We ran HSE06 on a Be-on-Si substitution next to a S-on-C substitution in 4H-SiC (4H polytype, charge +1, spin 1/2, on the hexagonal site of Si and the quasi-cubic site of C, about C1 symmetry, nucleus: S with 1 Be at 2.09 Å and 3 Si at 2.17 to 2.19 Å, part of the defect, 3.08 Å from the atom with the most spin) (remark: the isotropic part lacks core polarization) and found that its smallest-magnitude principal value of the ³³S hyperfine tensor is 1.23 MHz, its ³³S principal hyperfine coupling constant of intermediate magnitude is 1.35 MHz and its sulfur-33 hyperfine interaction principal value of greatest magnitude is 10.9 MHz.

We ran HSE06 on a Hf-on-Al substitution next to a S-on-N substitution in AlN (charge 0, spin 1, about C3v symmetry, nucleus: S with 3 Al at 2.19 Å and 1 Hf at 2.40 Å, part of the defect, 2.4 Å from the atom with the most spin) (remark: the isotropic part lacks core polarization) and found that its smallest-magnitude principal value of the ³³S hyperfine tensor is -13.2 MHz, its ³³S principal hyperfine coupling constant of intermediate magnitude is -13.2 MHz and its sulfur-33 hyperfine interaction principal value of greatest magnitude is -15.0 MHz.

We ran HSE06 on a S-on-O substitution next to a Sr-on-Hf substitution in baddeleyite-type HfO2 (charge -1, spin 1/2, on the O site with 3 Hf at a mean 2.08 Å, about C1 symmetry, nucleus: S with 2 O at 2.33 to 2.56 Å, 3 Hf at 2.44 to 2.73 Å and 1 Sr at 2.92 Å, part of the defect and with the most spin) (remark: this charge is never the stable one; the isotropic part lacks core polarization) and found that its smallest-magnitude principal value of the ³³S hyperfine tensor is -30.4 MHz, its ³³S principal hyperfine coupling constant of intermediate magnitude is -30.9 MHz and its sulfur-33 hyperfine interaction principal value of greatest magnitude is 154 MHz.